{"formula": "TiTaO4", "sg": "Cmmm", "xc": "DFT (r2SCAN)", "total magnetic moment per atom [μB/atom]": 0.1}
{"formula": "Bi2Ta3Nb3S12", "sg": "P321", "xc": "hybrid DFT (HSE06)", "calculated minimum vertical gap between the valence and conduction bands [eV]": 0.14, "theoretical density [g/cm^3]": 6.58, "energy relative to competing phases [meV per atom]": 3}